Calculated properties

YScAl2N4 (space group Cmmm, No. 65) by TPSS (remark: doubtful: it includes the strain energy of another functional's geometry) => enthalpy of mixing ΔH_mix from the Cmmm end members YSc3N4 and YAl3N4 170.1 meV/atom